Computed values

Formula & Symmetry & Case & Method & Remark & Result \\
\hline
Pd4Au2Cu5 & C2/m & (001) surface, 11.6 Å film & DFT (LDA) & - & density of electronic states g(E) within roughly 0.2 eV on either side of the Fermi level 0.359 states/eV per atom \\
Pb4Sn2S3Se3 & No. 25 & neutral missing Pb atom (site 2 of 4), simulation box of 24 atoms & DFT-r2SCAN & - & average outward relaxation of the first-neighbor shell around the defect 0.083 Å; largest displacement magnitude among host-lattice atoms 0.268 Å \\
MgHf4N5 & No. 87 & neutral H interstitial defect, simulation box of 30 atoms & DFT-r2SCAN & - & density of electronic states g(E) within roughly 0.4 eV on either side of the Fermi level 0.189 states/eV per atom \\
CuGaSTe & No. 9 & (010) facet, thickness t = 8.0 Å & DFT-r2SCAN & - & surface energy 0.39 J m⁻² \\
MgSnCoF6 & No. 149 & (11-20) facet, thickness t = 10.6 Å & DFT-PBEsol & doubtful: two programs disagree under PBEsol & surface energy 0.38 J m⁻² \\
Al2GeSe & No. 122 & (110) facet, thickness t = 10.1 Å & DFT-r2SCAN & - & surface energy 0.74 J m⁻² \\
rutile MgF2 & P42/mnm & (110) surface, 13.1 Å film & r2SCAN+D4 & - & surface energy 0.85 J m⁻² \\
Cs2PdBi2 & No. 15 & - & DFT-r2SCAN & - & a 7.778 Å; b lattice parameter 15.28 Å; unit-cell parameter c 7.030 Å \\